First-principles data

Formula	Symmetry	experiment	Functional	Result
hexagonal Y(OH)3	-	-	r²SCAN	first-order pressure coefficient of the electronic gap 29.0 meV/GPa; calculated bandgap volume deformation potential α_V -2.31 eV; calculated direct band gap deformation potential ∂E_g,dir/∂ln V -2.31 eV; bulk modulus 79.7 GPa
WOBr4	I4	-	r2SCAN+rVV10	first-order pressure coefficient of the electronic gap -118 meV/GPa; calculated bandgap volume deformation potential α_V 1.88 eV; calculated direct band gap deformation potential ∂E_g,dir/∂ln V 1.88 eV; bulk modulus 16.0 GPa
monoclinic C6H4CuN6O2	P21/m	-	r2SCAN+rVV10	first-order pressure coefficient of the electronic gap 52.0 meV/GPa; calculated bandgap volume deformation potential α_V -1.05 eV; calculated direct band gap deformation potential ∂E_g,dir/∂ln V -0.85 eV; relative change in magnetic moment per unit volumetric strain, (dM/M)/(dV/V) 0.03; bulk modulus 20.2 GPa
tetragonal Cu6TaVSe8	P-4m2	-	r²SCAN	first-order pressure coefficient of the electronic gap 10.4 meV/GPa; calculated bandgap volume deformation potential α_V -0.40 eV; bulk modulus 38.8 GPa
tetragonal ZrP2S8	P-4n2	-	r2SCAN+rVV10	first-order pressure coefficient of the electronic gap -177 meV/GPa; calculated bandgap volume deformation potential α_V 2.78 eV; calculated direct band gap deformation potential ∂E_g,dir/∂ln V 2.78 eV; bulk modulus 15.7 GPa
Ca3SiO	Pnma	-	r²SCAN	first-order pressure coefficient of the electronic gap -41.8 meV/GPa; calculated bandgap volume deformation potential α_V 2.67 eV; calculated direct band gap deformation potential ∂E_g,dir/∂ln V 2.67 eV; bulk modulus 64.0 GPa
scheelite-type ZrGeO4	-	bulk modulus 238 GPa	r²SCAN	first-order pressure coefficient of the electronic gap 23.6 meV/GPa; calculated bandgap volume deformation potential α_V -5.31 eV; calculated direct band gap deformation potential ∂E_g,dir/∂ln V -4.74 eV; bulk modulus 225 GPa
RbSbF6	R-3	-	r²SCAN	first-order pressure coefficient of the electronic gap 34.9 meV/GPa; calculated bandgap volume deformation potential α_V -0.60 eV; calculated direct band gap deformation potential ∂E_g,dir/∂ln V -1.34 eV; bulk modulus 17.3 GPa